First-principles data

formula & symmetry & system & method & remark & result \\
\hline
individual He atom on an unsupported graphene layer without defects & - & at the equilibrium physisorption geometry & r2SCAN+rVV10 & - & distance d from the membrane midplane 2.98 Å; Bader net charge Q_He 0.00 e; minimum He(guest)–C(sheet) distance 3.30 Å; maximum atomic displacement in the sheet 0.01 Å; total spin moment Ms 0.00 μ_B \\
rock salt ZnO with Cd on 4.17% of the cation sites & - & stress-free, one quasi-random Zn46Cd2O48 cell & r2SCAN+rVV10 & - & effective coordination number (ECN) of Zn 6.0; average bond length of Zn 2.131 Å; effective coordination number (ECN) of Cd 6.0; average bond length of Cd 2.253 Å; effective coordination number (ECN) of O 5.9; average bond length of O 2.134 Å \\
gaseous MoCl3(NEt2) & - & name: trichloro(diethylamido)molybdenum & binary-encounter-Bethe (BEB) theory on Hartree-Fock orbitals with an ωB97M-V threshold & not checked against measurements; Hartree-Fock's electronic state may differ from DFT's & total electron impact ionisation cross-section at 50 eV 23.4 Å²; total electron impact ionisation cross-section at 70 eV 25.0 Å²; total electron impact ionisation cross-section at 100 eV 24.5 Å²; total electron impact ionisation cross-section at 200 eV 19.5 Å²; total electron impact ionisation cross-section at 500 eV 11.4 Å²; total electron impact ionisation cross-section at 1000 eV 6.93 Å² \\
amorphous HfO2 on single-layer MoS2 & - & O atom (bonded to 4 Hf at 2.09 to 2.71 Å; 2.7 Å from the defect's centre; 3.4 Å into the amorphous HfO2 from the interface) at an O dangling bond (backed by one Hf) (charge -1; 2.0 Å into the amorphous HfO2 from the interface) in a stack & HSE06 ΔSCF on HSE06+D3(BJ) geometries & atoms' shifts narrowly missed their lab check; one small model of the interface & ΔEB(O 1s) relative to the same atom in the defect-free system -0.25 eV \\
wurtzite AlN & P63mc & Ge on N's site, net spin 0 μB at charge +5 and 1 μB at charge +4 & r2SCAN meta-GGA & one charge is never the lowest (negative U); an unsure charge correction; this method missed its lab check & (5+/4+) CTL above the VBM 0.76 eV; (5+/4+) CTL below the CBM 4.15 eV \\
free pair of neutral arsenic and platinum atoms & - & arsenic projectile, platinum target at rest, energies in the laboratory system, classical scattering by the repulsive branch of the lowest state identified & scalar-relativistic r2SCAN & not checked against measurements & nuclear stopping cross-section Sn(E) at E = 138 eV 261 eV Å²; nuclear stopping cross-section Sn(E) at E = 415 eV 519 eV Å²; nuclear stopping cross-section Sn(E) at E = 1384 eV 982 eV Å²; nuclear stopping cross-section Sn(E) at E = 4152 eV 1640 eV Å² \\
InGaZnO4 in a low-density amorphous state at 4.75 g/cm³ & - & O atom (bonded to 1 In, 1 Ga and 1 Zn at 1.85 to 2.11 Å), defect-free, melt-quenched sample 1 & HSE06 on r2SCAN geometries & such values missed their lab check; a learned potential made the glass & ¹⁷O quadrupole coupling C_Q (eQV_zz/h) 6.03 MHz \\
Ge–O bond cleavage in GeH2(SiH3)-OH (a cluster model of SiGe) by HF2⁻ in aqueous solution & - & microsolvated by 3 extra waters, 1 mol/L etchant, associative route & DLPNO-CCSD(T)/CBS//B3LYP-D4 plus ωB97M-V/SMD solvation & this method missed its lab check & G_rel of the reactant complex (RC) at 25 °C, with the infinitely separated reactants set to zero 22.5 kJ mol⁻¹; Gibbs free energy at 25 °C of adduct intermediate Int1 referenced to the infinitely separated reactants 49.8 kJ mol⁻¹; Gibbs free energy of TS2 (2 H transfers) relative to the separated reactants at 25 °C 65.5 kJ mol⁻¹; relative free energy at 25 °C of the adduct formed as the second intermediate, with the sum of the isolated reactants set to zero 30.2 kJ mol⁻¹; Gibbs energy ΔG of the post-reactive complex relative to the reactants at infinite separation (25 °C) 15.7 kJ mol⁻¹ \\
Cu surface vacancy at the fcc Cu (210) surface & - & ideal unreconstructed surface, larger cell, N_sites = 180 & r2SCAN meta-GGA & this method missed its lab check on pure metals' adatoms; this ideal face wouldn't be stable in equilibrium & Em (∥ [001]) 0.62 eV; diffusion barrier Em perpendicular to [001] 0.72 eV \\
gaseous ZnH(NMe2) & - & name: (dimethylamido)hydridozinc & ωB97X-D3(BJ) & - & centre-to-ligand Zn–H distance 1.521 Å; R_Zn–N 1.813 Å; angle between the Zn–H and Zn–N bonds 180 ° \\
C2H2_ad → 2 CH_ad on Si/Ti-terminated Ti5Si3(0001) & - & - & rev-vdW-DF2 & not checked against measurements; the program warned about an electronic state & reaction energy for separately adsorbed reactants and products 0.47 eV \\
bare C54-TiSi2(001) & - & surface Ti atom (bonded to 8 Si, and to N of the adsorbate; level with the adsorbate-free surface's top heavy atom) beside intact adsorbed NH3, coverage 0.64 per nm² & PBEsol ΔSCF on r2SCAN+rVV10 geometries & its lab check passed, but had no case like this; the thin slab distorts; the surface is metastable, as it has a lower form; its calibration, in a metal, may not carry over & binding energy Eb of the titanium 2p3/2 level with respect to the Fermi energy after calibration to one experimental line 453.96 eV \\
In-Ga-Zn oxide (amorphous, 5:1:6 metal atomic ratio) & - & O atom (neighbours Zn at 1.95 Å (which has 4 O), Zn at 2.03 Å (4 O), Zn at 2.10 Å (4 O), In at 2.12 Å (4 O); 2.12 Å from the defect) at an O vacancy (charge +2; the missing O was bonded to 2 In and 2 Zn; nearest metals Zn at 2.0 Å, Zn at 2.4 Å, In at 2.4 Å, In at 2.7 Å and Zn at 3.0 Å) & r2SCAN meta-GGA & not checked against measurements; a learned potential made the glass; without the cell's charged background, about 0.2 eV higher per unit of positive charge; with the core hole its sign may differ & initial-state chemical shift of the O 1s binding energy from its mean in the defect-free film 0.45 eV; O 1s binding energy shift without final-state effects, relative to the same atom in the absence of the defect 0.71 eV \\
WSi2 (C11b), (118)[1-10] symmetric tilt grain boundary & - & - & RPBE & not checked against measurements & γGB 2.040 J/m² \\
free pair of neutral iron and hafnium atoms & - & head-on approach along the lowest potential curve found, at the stated c.m. energy & scalar-relativistic CCSD(T) & not checked against measurements; lacks spin-orbit coupling, which matters here; less sure, as one determinant describes the pair poorly & distance of closest approach at 1 eV 1.598 Å; distance of closest approach at 3 eV 1.532 Å; distance of closest approach at 30 eV 1.240 Å; distance of closest approach at 100 eV 1.030 Å \\
4H-SiC & #186 & nickel-on-silicon substitution, Wyckoff 2b site, 4-fold coordinated by C, mean neighbour distance 1.89 Å & G0W0@r2SCAN + r2SCAN relaxation energies & less sure for a partly filled d or f shell; the host's gap may be too narrow; not converged with the cell's size; not checked against measurements & (2+/+) CTL above the VBM 0.32 eV \\
Y-substituted polar orthorhombic HfO2 with Y on 6.25% of cation sites, having compensating vacancies on 1.56% and uncompensated vacancies on 1.56% of its O sites & - & zero stress, one Hf30Y2O62 SQS supercell, best unconstrained minimum-energy path found for switching 32 f.u. & DFT-LDA & not checked against measurements; a path that begins at a vacancy wasn't tried & polarization reversal barrier 47.7 meV per formula unit \\
an adlayer of SiF on Ni/Si-terminated NiSi(111) & - & 1.16 nm² cell & RPBE//rev-vdW-DF2 & not checked against measurements & E_f/adsorbate (mean) at 0.9 per nm², gas references HF, SiH4 and H2 -1.66 eV; E_f/adsorbate (mean) at 3.5 per nm², gas references HF, SiH4 and H2 -1.39 eV; E_f/adsorbate (mean) at 6.9 per nm², gas references HF, SiH4 and H2 -1.12 eV; E_f/adsorbate (mean) at 8.6 per nm², gas references HF, SiH4 and H2 -1.00 eV; E_f/adsorbate (mean) at 10.4 per nm², gas references HF, SiH4 and H2 -0.94 eV; E_f/adsorbate (mean) at 13.0 per nm², gas references HF, SiH4 and H2 -0.61 eV \\
acetylacetonate adlayer on the Co/Si-terminated CoSi2(110) slab & - & 1.62 nm² cell, acac: acetylacetonate & r2SCAN+rVV10//rev-vdW-DF2 & not checked against measurements; lies above a mixture of thinner and denser layers in rev-vdW-DF2 & E_f/adsorbate (mean) at 4.3 per nm², gas references CH4, H2O and H2 5.38 eV \\
coincidence interface of Ru(0001) with Ti(0001) & - & 16:13 surface cells in registry, relative rotation 13.9°, titanium strained by 2.2% and 2.2% & RPBE & the same calculation in r2SCAN missed its lab check; an idealized interface; its electronic or magnetic state is unsure & W_adh 4.34 J/m² \\
a regular Si-O bond near the interface of monoclinic HfO2(001) on amorphous SiO2 & - & 0.6 Å into the amorphous SiO2 from interface 1, total charge 0, reaction: Si-O + H2 → Si-H + H-O & RPBE & one path at one site in one model; the bonds that change differ from those named; may include a change elsewhere in the stack; more than one step, with one saddle converged; not checked against measurements & transition-state energy relative to the isolated neutral site and gas-phase H2 2.66 eV \\
α-quartz SiO2(0001) with 9.7 × 10¹⁴ F atoms/cm² & - & etch step (*O)2SiF2 + FNO(g) → (*O)SiF3 + *ONO (FNO breaking the Si-O back bond), 1.44 nm² slab model & r2SCAN+rVV10 & - & barrier ZPE correction (referenced to the adsorbed initial state) 0.02 eV; zero-point correction to the barrier measured from the separated reactants 0.05 eV; zero-point contribution to the adsorption energy of the reactant 0.02 eV; ZPE correction to the reaction energy (separated reactants → product) 0.05 eV \\
amorphous In-Ga-O with In:Ga = 1:2 & - & O atom (bonded to 2 In and 2 Ga; 3.67 Å from the defect) at interstitial H (charge -1; as a hydroxyl; nearest metals In at 2.6 Å, In at 2.7 Å, Ga at 2.9 Å, Ga at 3.0 Å and Ga at 3.2 Å) & r2SCAN meta-GGA & not checked against measurements; a learned potential made the glass; metals trap two of the electrons, and in HSE06 such forms are almost never as stable as charge +1; includes a lasting rearrangement of the glass; without the cell's charged background, about 0.2 eV higher per unit of positive charge; with the core hole its sign may differ & initial-state chemical shift of the O 1s binding energy from its mean in the defect-free film -0.03 eV; O 1s binding energy shift without final-state effects, relative to the same atom in the absence of the defect 0.13 eV \\
polar Pca2₁ phase of ZrO2 with 6.25 cat.% La and 3.12 cat.% Mo & - & fully relaxed, single Zr29La2MoO64 SQS & HSE06 hybrid DFT & not checked against measurements & computed VBM–CBM gap (counting any defect levels) 3.6 eV \\